Crystal  Space group  System  Theory  Remark  Result
Zn3SeTe2  C222  -  PET-OMAD-S (machine-learned potential)  -  minimum optical phonon frequency ω_min at the Γ point (imaginary modes negative) 48.49 cm^-1
Nb3VAu2  P1  -  PET-MAD-S 1.6 (machine-learned potential)  -  minimum optical phonon frequency ω_min at the Γ point (imaginary modes negative) 45.66 cm^-1
Cu3BiS4  P-43m  -  MACE-MPA-0 (machine-learned potential)  -  formation energy from the elements -0.22 eV per atom
CaFeSn2  Cmcm  -  GGA-PBEsol  -  electronic DOS in a window of about ±0.2 eV centered on the Fermi energy 0.714 states/eV per atom; largest atomic spin magnetic moment 1.623 μ_B
PbMn2F6  P-31m  spins alternating (11-20) planes  r²SCAN  -  atomic volume 15.4 A^3/atom
Y2GaAlN4  C2/m  -1% uniaxial strain along [010]  r²SCAN  doubtful  electron band mass 0.38 m_0
MgPbSSe  R3m  [0001] axis strained uniaxially by +1.2%  HSE06@PBE  -  calculated energy gap 1.17 eV
ZrPtAl  P-62m  -3% strain along the [1-100] axis, no transverse cell relaxation  rev-vdW-DF2  doubtful: the average over energy may be far from the value at the Fermi level itself, and can even change the other way  electronic DOS in a window of about ±0.2 eV centered on the Fermi energy 0.650 states/eV per atom
Fe3Al2  Fdd2  -2.4% isotropic strain within the (010) plane  GGA-PBEsol  -  electronic DOS in a window of about ±0.2 eV centered on the Fermi energy 0.792 states/eV per atom; spin polarization near EF -27.42 %; largest atomic spin magnetic moment 1.960 μ_B; avg. in-plane stress (+ = tension) -7.620 GPa
Mg2ZnO3  I4/mmm  -1% isotropic strain within the (100) plane  GGA-PBEsol  -  minimum optical phonon frequency ω_min at the Γ point (imaginary modes negative) 160.2 cm^-1; ε∞ (isotropic average) 3.810; static refractive index n(0) averaged over directions 1.952
HfPdSi  Pnma  +3% biaxial strain in (001), no Poisson relaxation  HSE03  -  calculated energy gap 0.00 eV
CsBiH  C2/m  -  HSE  -  atomic volume 38.3 A^3/atom